Simulation summary

Q: What does r²SCAN+rVV10 shifted to the HSE06 gap give for Ba2BeNpS5 (space group Cmc2_1)?
A: The a-axis refractive index at 589 nm is 2.43, the index of refraction for b-polarized light (589 nm) is 2.46 and the c-axis refractive index at 589 nm is 2.31.

Task: estimate the r²SCAN+rVV10 shifted to the HSE06 gap result for C12H16N2O2S (space group P-1).
Answer: refractive index for 589 nm light polarised at an angle of 27° to the b-axis 1.67, principal refractive index at 589 nm (44° from a) 1.76 and principal refractive index at 589 nm (axis inclined 31° to c) 1.80

Task: estimate the r²SCAN+rVV10 shifted to the HSE06 gap result for KHgPdCl6 (space group C2).
Answer: principal refractive index at 589 nm (axis inclined 23° to c) 2.12, refractive index for 589 nm light polarised at an angle of 28° to the b-axis 2.18 and principal refractive index at 589 nm (26° from a) 2.31

Task: estimate the r²SCAN shifted to the HSE06 gap result for BaCa2MoN4 (space group Pmn2_1).
Answer: a-axis refractive index at 589 nm 2.43, index of refraction for b-polarized light (589 nm) 2.43 and c-axis refractive index at 589 nm 2.40

Task: estimate the r²SCAN+rVV10 shifted to the HSE06 gap result for SiCl3F (space group Pnma).
Answer: a-axis refractive index at 589 nm 1.52, index of refraction for b-polarized light (589 nm) 1.61 and c-axis refractive index at 589 nm 1.60

Q: What does r²SCAN+U shifted to the HSE06 gap give for PrMn2O5 (space group Pbam)?
A: The a-axis refractive index at 589 nm is 2.23, the index of refraction for b-polarized light (589 nm) is 2.40 and the c-axis refractive index at 589 nm is 2.41.

Q: What does r²SCAN+rVV10 shifted to the HSE06 gap give for C8H5NO3 (space group P2_1/c)?
A: The principal refractive index at 589 nm (40° from a) is 1.51, the principal refractive index at 589 nm (axis inclined 33° to c) is 2.11 and the index of refraction for b-polarized light (589 nm) is 2.16.

Q: What does r²SCAN+rVV10 shifted to the HSE06 gap give for Cs4La3PuTe8 (space group R-3m)?
A: The ordinary refractive index at 589 nm is 2.62 and the c-axis refractive index at 589 nm is 2.40.

Task: estimate the r²SCAN+rVV10 shifted to the HSE06 gap result for BiGaTe (space group Cm).
Answer: principal refractive index at 589 nm (axis inclined 26° to c) 3.62, index of refraction for b-polarized light (589 nm) 4.58 and principal refractive index at 589 nm (50° from a) 4.98

Task: estimate the r²SCAN+rVV10 shifted to the HSE06 gap result for BaAg2SiSe4 (space group I-42m).
Answer: ordinary refractive index at 589 nm 2.85 and c-axis refractive index at 589 nm 2.59

Task: estimate the r²SCAN+rVV10 shifted to the HSE06 gap result for Ba3AsN (space group Pnma).
Answer: a-axis refractive index at 589 nm 3.23, index of refraction for b-polarized light (589 nm) 3.12 and c-axis refractive index at 589 nm 3.13

Q: What does r²SCAN shifted to the HSE06 gap give for Sr3Cu2Cd2As4 (space group P-3m1)?
A: The ordinary refractive index at 589 nm is 3.89 and the c-axis refractive index at 589 nm is 3.83.

Q: What does r²SCAN+rVV10 shifted to the HSE06 gap give for FrTl5Cl6 (space group C2/m)?
A: The principal refractive index at 589 nm (26° from a) is 2.06, the index of refraction for b-polarized light (589 nm) is 2.07 and the principal refractive index at 589 nm (axis inclined 45° to c) is 2.07.

Q: What does r²SCAN shifted to the HSE06 gap give for SrRuF6 (space group R-3m)?
A: The ordinary refractive index at 589 nm is 1.67 and the c-axis refractive index at 589 nm is 1.72.

Task: estimate the r²SCAN+U+rVV10 shifted to the HSE06 gap result for CrCl3·6H2O (space group C2/c).
Answer: principal refractive index at 589 nm (18° from a) 1.60, index of refraction for b-polarized light (589 nm) 1.62 and principal refractive index at 589 nm (axis inclined 23° to c) 1.72

Task: estimate the r²SCAN+rVV10 shifted to the HSE06 gap result for LiTl2RuCl6 (space group P-3m1).
Answer: ordinary refractive index at 589 nm 2.22 and c-axis refractive index at 589 nm 2.10